monoclinic HfO2, substitutional Sn on the Hf site next to interstitial N, charge +2, spin 1/2, about C1 symmetry, nucleus: O with 1 N at 1.37 Å and 3 Hf at 2.24 to 2.41 Å, 1.37 Å from the atom with the most spin by r2SCAN on HSE06 geometries (remark: in a test radical the isotropic part was over 25% off the all-electron value) => isotropic ¹⁷O hyperfine coupling a -21.1 MHz, axial ¹⁷O hyperfine coupling b (A∥ = a + 2b) -20.6 MHz
alpha-Al2O3, substitutional Ga on the Al site next to the O vacancy, charge +1, spin 1/2, about C1 symmetry, nucleus: O with 3 Al at 1.83 to 1.98 Å and 1 Ga at 2.05 Å, 2.05 Å from the atom with the most spin by DD-PBE0 on HSE06 geometries (remark: this charge is never the stable one) => isotropic ¹⁷O hyperfine coupling a -36.9 MHz, axial ¹⁷O hyperfine coupling b (A∥ = a + 2b) -8.06 MHz, quadrupole coupling eQVzz/h of ¹⁷O 2.91 MHz, net spin on the atom (in its Voronoi cell) 0.048 electrons